Simulation summary

## clean Al(111), surface Al atom (bonded to 9 Al, and to 2 O of the adsorbate; 0.1 Å above the adsorbate-free surface's top heavy atom) beside the adsorbed product of the step O2 → O* + O* (O2 dissociates at its O-O bond), 0.91 nm⁻² coverage
PBEsol ΔSCF on r2SCAN+rVV10 geometries results
remark: its lab check passed, but had no case like this; the product may have lower forms
Al 2p3/2 BE (vs. EF, one-point calibration to experiment): 73.53 eV
aluminum 2p3/2 core-electron binding energy shift (ΔCEBE) from the same level in the substrate: 0.89 eV

## bare (0001) surface of α-Al2O3, surface Al atom (bonded to 3 O, and to S of the adsorbate; 0.5 Å above the adsorbate-free surface's top heavy atom) beside intact adsorbed COS, 0.73 nm⁻² coverage
r2SCAN ΔSCF on r2SCAN+rVV10 geometries results
remark: its lab check passed, but had no case like this; its calibration, in a metal, may not carry over
Al 2p3/2 BE (vs. E_vac of the adsorbate-free surface, one-point calibration to experiment): 79.18 eV

## clean AlN(10-10) slab, surface Al atom (bonded to 3 N, and to Cl of the adsorbate; 0.1 Å above the adsorbate-free surface's top heavy atom) beside reacted Cl2 (split into Cl (on Al) and Cl (on N)), 1.08 nm⁻² coverage
r2SCAN ΔSCF on r2SCAN+rVV10 geometries results
remark: its lab check passed, but had no case like this; its calibration, in a metal, may not carry over; other products may be lower
Al 2p3/2 BE (vs. E_vac of the adsorbate-free surface, one-point calibration to experiment): 78.62 eV